{"formula": "NH3 on θ = 0.5 ML O (threefold hollows, 2×1) on W(110)", "case": "coverage 0.88 per nm², intact", "xc": "r²SCAN+rVV10", "deformation energy of the surface [eV]": 0.26, "deformation energy of the adsorbate [eV]": 0.01, "interaction energy of the deformed adsorbate and surface [eV]": -1.47, "nonlocal dispersion term of the adsorption energy [eV]": -0.19, "zero-point energy change on adsorption [eV]": 0.13, "highest harmonic wavenumber of the adsorbate [cm-1]": 3540}
{"formula": "amorphous Al2O3 with 7.2 OH per nm²", "case": "reaction [C6H4N3]* + MoO2Cl2 → Cl* + [C6H4N3]MoO2Cl at a full inhibitor layer of benzotriazole (bound by benzotriazole + OH* → C6H4N3* + H2O; 3.6 per nm²), less one molecule per cell,, 1.11 nm² cell", "xc": "r²SCAN+rVV10", "remark": "not checked against measurements; one patch of a glass that a learned potential made; the slab has a lower form", "reaction energy (from the separated reactants to the adsorbed products) [eV]": -0.15, "reaction energy (from the separated reactants to the separated products) [eV]": 0.83}
{"formula": "InGaZnO4", "sg": "P2/m, monoclinic", "case": "diffusion of interstitial nitrogen, with its cations ordered, path: the lowest for long-range travel along one line, charge -1", "xc": "DFT-r2SCAN", "remark": "a rival form or path lies close; not checked against measurements", "migration volume (positive if pressure raises the barrier) [Å³]": -0.1, "slope of the migration barrier with tensile biaxial strain in the (001) plane [meV/%]": 89, "slope of the migration barrier with tensile strain under uniaxial stress along [100] [meV/%]": 19}
{"formula": "amorphous gallium-zinc oxide (1:5 Ga:Zn)", "case": "O atom (neighbours Zn at 1.81 Å (which has 3 O), Zn at 1.98 Å (4 O), Zn at 2.01 Å (4 O); 3.54 Å from the defect) at interstitial H (charge -1; as H on metal; nearest metals Zn at 1.6 Å, Zn at 1.8 Å, Zn at 2.6 Å, Ga at 2.9 Å and Zn at 3.2 Å)", "xc": "LAK on r²SCAN geometries", "remark": "such values missed their lab check; a learned potential made the glass; usually not the lowest form at this charge; the sign means little, as η is near 1", "quadrupole coupling C_Q of ¹⁷O [MHz]": 2.96, "field-gradient asymmetry η": 0.97}
{"formula": "TaAs", "sg": "I41md, tetragonal", "case": "isolated 0.52 nm thick (100) slab, 3 atomic layers", "xc": "DFT-r2SCAN", "density of states at the Fermi level [states/(eV atom)]": 0.494}
{"formula": "elementary step cyclo[C(O)CH2CHCHCHCHCH2CH]* → cyclo[C(O)CH2CHCHCHCHCHCH]* + H* on the Cu(111) surface", "xc": "r²SCAN+rVV10//rev-vdW-DF2", "remark": "the same calculation in rev-vdW-DF2 missed its lab check", "activation barrier from the adsorbed reactant [eV]": 0.99}
{"formula": "Si dangling bond (backed by two Si and one O) with added Cl near the interface of La-doped HfO2/SiO2 on Si(001)", "case": "0.4 Å into the Si from interface 4, the lower (001) face of Si against SiO2", "xc": "DFT-HSE06", "remark": "one site in one model; the site was built around H, so may be tight; a lower structure may be missing; not checked against measurements", "binding energy (positive if bound) relative to a free Cl atom (charge 0 before and after) [eV]": 4.35, "binding energy (positive if bound) relative to a free Cl atom (Fermi level at the VBM of Si) [eV]": 4.09, "binding energy (positive if bound) relative to a free Cl atom (Fermi level at mid-gap of Si) [eV]": 4.35, "binding energy (positive if bound) relative to a free Cl atom (Fermi level at the CBM of Si) [eV]": 4.35}
{"formula": "wurtzite GaN doped with 8.33% B on the cation sites", "case": "(0001) film at -3% biaxial strain, one quasi-random Ga44B4N48 cell", "xc": "r²SCAN+rVV10", "remark": "not checked against measurements", "longitudinal sound speed along c at open circuit [km/s]": 8.57}
{"formula": "CuAl2", "sg": "I4/mcm", "case": "Li migration by the vacancy mechanism, on Al's site, paired with a vacancy of Al", "xc": "RPBE on r²SCAN geometries", "remark": "not checked against measurements; an upper bound; activation energies built on it missed their lab check", "migration barrier (within the (110) plane) [eV]": 1.00, "upper bound on the migration barrier (in all three dimensions) [eV]": 1.31, "top of the highest hop in which the guest moves (above the lowest guest-vacancy pair) [eV]": 0.64}
{"formula": "Ga2O3", "sg": "C2/m", "case": "β-gallia-type structure, axes b < c < a, β = 104°, in shear on (100) along [00-1], other stresses relaxed", "xc": "DFT-PBEsol", "remark": "not checked against measurements", "engineering shear strain at the peak stress [%]": 21.9}
{"formula": "4H-SiC", "sg": "P63mc, hexagonal", "case": "copper atom occupying a silicon lattice site, on the hexagonal site of Si, net spin 2 μB at charge -1 and 1 μB at charge -2", "xc": "HISS", "remark": "such barriers missed their lab check, and real ones can be far lower", "Marcus capture barrier (electron capture at charge -1) [eV]": 1.38}
{"formula": "a free-standing (001) film of 6 cation layers cut from tetragonal (P42/nmc) HfO2", "case": "indexed on a 3.6 × 3.6 × 5.2 Å cell, with 1 HF taken up on each face per 25 Å² cell", "xc": "PBEsol on r²SCAN+rVV10 geometries", "remark": "not checked against measurements; the film left that phase as it relaxed, and what it became depends on the search", "excess energy per surface area (mean of both faces, relative to the crystal and free HF at 0 K) [J/m²]": -0.241, "energy relative to the bulk monoclinic (P21/c) phase and free HF at 0 K [meV per cation]": 71.1, "energy change from the bare film (per HF taken up, negative if favorable) [eV]": -2.673}
{"formula": "amorphous indium gallium zinc oxide with an atomic ratio of In:Ga:Zn = 5:1:6", "case": "O atom (bonded to 1 In, 1 Ga and 1 Zn; 3.90 Å from the defect) at interstitial H (charge +1; as a hydroxyl; nearest metals Zn at 2.4 Å, Zn at 2.4 Å, In at 2.5 Å, Zn at 2.8 Å and In at 2.9 Å)", "xc": "DFT-r2SCAN", "remark": "not checked against measurements; a learned potential made the glass; without the cell's charged background, about 0.2 eV higher per unit of positive charge; with the core hole its sign may differ", "initial-state O 1s binding-energy shift (relative to its element's mean in the defect-free film) [eV]": 0.50, "initial-state O 1s binding-energy shift (relative to the same atom without the defect) [eV]": 0.06}
{"formula": "single-silanol-terminated (101) surface of α-cristobalite SiO2 with a hydroxyl density of 4.9 nm⁻²", "case": "etch step (*O)3Ge(OH) + HF(g) + H2O(g) → (*O)3GeF + H2O(g) + H2O(g) (HF replacing OH, with H2O as the proton's relay; Ge in place of the reacting Si atom), 1.63 nm² cell", "xc": "HSE06-D3(BJ)//r²SCAN+rVV10 with a CCSD(T) cluster correction", "remark": "r2SCAN+rVV10 missed its lab check on barriers; a lower path may exist", "activation barrier (from the adsorbed state) [eV]": 0.95, "transition-state energy (relative to the separated reactants) [eV]": -0.20, "reverse barrier (from the adsorbed products) [eV]": 0.89, "overall barrier (largest rise from any state to a later one, desorption included) [eV]": 1.07}
{"formula": "gas-phase reaction Ti(nBu)(NMe2)3 → TiH(NMe2)3 + C4H8", "case": "C4H8: 1-butene", "xc": "transition-state theory on ωB97M-V", "remark": "not checked against measurements", "log10 of the high-pressure rate constant in s⁻¹ (200 °C)": -4.1, "log10 of the high-pressure rate constant in s⁻¹ (300 °C)": -1.2, "log10 of the high-pressure rate constant in s⁻¹ (400 °C)": 0.9}
{"formula": "TiCl4 adsorbed on Si-terminated C54-TiSi2(111) precovered with 8.8 Si per nm²", "case": "1.36 nm² cell", "xc": "rev-vdW-DF2", "net Bader charge on the adsorbate [e]": -0.22, "work function change on adsorption [eV]": 0.59, "highest harmonic wavenumber of the adsorbate [cm-1]": 439}
{"formula": "an extra Mo atom in amorphous GeSe2", "case": "charge +1, mean over cells' lowest sites", "xc": "DFT-r2SCAN", "remark": "this method missed its lab check; a learned potential made the glass; the guest binds to a flaw of the glass in some cells", "distance from Mo to its nearest atom [Å]": 2.40}
{"formula": "interstitial H in amorphous In-Zn oxide (In:Zn = 1:2)", "case": "charge +1, as a hydroxyl whose O is bonded to In at 2.17 Å, In at 2.33 Å, In at 2.34 Å, with the next O 2.24 Å from H", "xc": "DFT-r2SCAN", "remark": "a learned potential made the glass; this method's wavenumbers just missed their lab check", "harmonic O-H stretch wavenumber [cm-1]": 3658, "O-H bond length [Å]": 0.970, "Bader charge of H [e]": 0.57}
{"formula": "zincite (ZnO)", "case": "complex formed by a nitrogen atom occupying an oxygen lattice site and a native zinc interstitial, charge +2, spin 1/2, about C1 symmetry, nucleus: N with 5 Zn at 1.97 to 2.20 Å, part of the defect and with the most spin", "xc": "DFT-HSE06", "principal ¹⁴N hyperfine value (smallest in size) [MHz]": -9.79, "principal ¹⁴N hyperfine value (middle in size) [MHz]": -10.2, "principal ¹⁴N hyperfine value (largest in size) [MHz]": 90.1, "core-polarization part of the isotropic ¹⁴N hyperfine coupling [MHz]": -34.6}
{"formula": "Si(100)-(2×1), with one NH2 and one H on each dimer, and every NH2 on the same side of the row", "case": "band of the Hf-N stretch of NH bonded to Hf and Si (mixed with the skeletal bend at Si bonded to N and three Si; one mode per cell) at the reacting site after the step N-H* + HfCl4 → N-HfCl3* + HCl, 1.2 nm² cell", "xc": "DFT-PBEsol", "remark": "not checked against measurements; the product may have lower forms", "infrared intensity (per cell, field normal to the surface) [km/mol]": 0.1}
{"formula": "amorphous indium-gallium oxide (2:1 In:Ga)", "case": "O atom (bonded to 4 In at 2.08 to 2.28 Å), defect-free, quenched sample 1", "xc": "LAK on r²SCAN geometries", "remark": "such values missed their lab check; a learned potential made the glass", "quadrupole coupling C_Q of ¹⁷O [MHz]": -2.26}
{"formula": "amorphous indium gallium zinc oxide with an atomic ratio of In:Ga:Zn = 1:3:2", "case": "Ga atom (bonded to 4 O at 1.79 to 1.87 Å), defect-free, quenched sample 2", "xc": "DFT-r2SCAN", "remark": "such values missed their lab check; a learned potential made the glass", "quadrupole coupling C_Q of ⁷¹Ga [MHz]": 15.2, "field-gradient asymmetry η": 0.31}
{"formula": "adsorbate-free Ru(0001)", "case": "band of the B-F stretch of F bonded to B (one mode per cell) at the reacting site before the step F* + BF2* → BF3 (earlier: BF3 dissociates at its bond to F), 1.0 nm² cell", "xc": "DFT-PBEsol", "remark": "not checked against measurements", "infrared intensity (per cell, field normal to the surface) [km/mol]": 100}
{"formula": "LiRuSn4", "sg": "I4/mcm, tetragonal", "case": "r2SCAN structure", "xc": "DFT-r2SCAN", "ballistic conductance per area (across the (001) plane) [×10¹⁵ S/m²]": 0.462, "ballistic conductance per area (across the (100) plane) [×10¹⁵ S/m²]": 0.283, "ballistic conductance per area (across the (110) plane) [×10¹⁵ S/m²]": 0.276, "ballistic conductance per area (across the (101) plane) [×10¹⁵ S/m²]": 0.364, "ballistic conductance per area (across the (111) plane) [×10¹⁵ S/m²]": 0.334}
{"formula": "gaseous Ni(PF3)4⁺", "case": "doublet, cation of: tetrakis(trifluorophosphine)nickel", "xc": "ωB97X-D3(BJ)", "Hirshfeld charge on the Ni atom [e]": -0.06, "Hirshfeld charge on each trifluorophosphine ligand [e]": 0.27, "Hirshfeld spin population on the Ni atom": 0.89, "lowest Hirshfeld spin population on one trifluorophosphine ligand": 0.02, "highest Hirshfeld spin population on one trifluorophosphine ligand": 0.06}
{"formula": "Si-substituted β-Ga2O3 (C2/m, Si on Ga sites, Si/(Si+Ga) = 8.33 at.%, 3.2×10²¹ cm⁻³)", "case": "periodic array of neutral dopants, site beside 4 O, at the undoped r2SCAN lattice, no spin-orbit coupling", "xc": "LAK on r²SCAN geometries", "remark": "not checked against measurements", "shift of the valence band edge on doping (aligned at the host's cores) [eV]": -0.085, "spectral weight kept by the valence band edge [%]": 87, "share of the valence band edge on Si [%]": 0.2, "shift of the conduction band edge on doping (aligned at the host's cores) [eV]": -0.120, "spectral weight kept by the conduction band edge [%]": 98, "share of the conduction band edge on Si [%]": 2.5}
{"formula": "Al(CH3)Cl2/Mo(111)", "xc": "rev-vdW-DF2", "zero-point energy change on adsorption [eV]": -0.01, "net Bader charge on the adsorbate [e]": -0.50, "work function change on adsorption (one adsorbate per 1.2 nm²) [eV]": 0.07, "highest harmonic wavenumber of the adsorbate [cm-1]": 2983}
{"formula": "the gas-phase reaction CCl → C + Cl", "xc": "a collision-limit estimate on r²SCAN-D4//PBE0-D3(BJ)", "remark": "not checked against measurements", "log10 of an upper bound on the high-pressure rate constant in s⁻¹ (200 °C)": -31.0, "log10 of an upper bound on the high-pressure rate constant in s⁻¹ (300 °C)": -22.9, "log10 of an upper bound on the high-pressure rate constant in s⁻¹ (400 °C)": -17.2}
{"formula": "an O vacancy in amorphous In-Ga-Zn oxide (In:Ga:Zn = 4:1:1)", "case": "mean over sites, Fermi level at the conduction band minimum, against ½O2", "xc": "DFT-r2SCAN", "remark": "a learned potential made the glass; not checked against measurements", "formation energy (charge +2) [eV]": 2.48}
{"formula": "diamond-cubic Ge", "sg": "Fd-3m, cubic", "case": "complex formed by a lattice vacancy and a lattice vacancy, at the measured lattice, charge -1, spin 1/2, about Cs symmetry, nucleus: Ge with 3 Ge at 2.47 to 2.54 Å, 4.49 Å from the atom with the most spin, mean of 2 alike", "xc": "PBEsol on HSE06 geometries", "remark": "this charge is never the stable one; another electronic state than HSE06's; may be spin-contaminated", "net spin on the atom (in its Voronoi cell) [electrons]": 0.069}
{"formula": "c-BAs", "case": "chlorine atom occupying an arsenic lattice site", "xc": "DFT-HSE06", "distance from the Cl atom to its nearest neighbour, B (charge +2) [Å]": 2.20, "displacement of the Cl atom from the lattice site (charge +2) [Å]": 0.08, "distance from the Cl atom to its nearest neighbour, B (charge 0) [Å]": 1.96, "displacement of the Cl atom from the lattice site (charge 0) [Å]": 0.35}
{"formula": "vapor-phase elimination of atomic F from C2F3 to give C2F2", "case": "parent molecule: trifluorovinyl radical", "xc": "ωB97M-V//ωB97X-D3(BJ)", "remark": "not checked against measurements", "bond dissociation energy at 0 K [eV]": 3.17}